Simulation summary

At the B3PW91 level, Sn2Ge2SeS2Te in Pm (remark: doubtful: it includes the strain energy of another functional's geometry) shows an E_mix (ref. Sn₂Ge₂Se₃Te and Sn₂Ge₂S₃Te, both Pm) of 10.06 meV/atom.